Calculated properties

Calculations on Pt2Te3 (R-3m, No. 166) with r2SCAN+rVV10 yield a G-modulus of 37 GPa and an E of 93 GPa.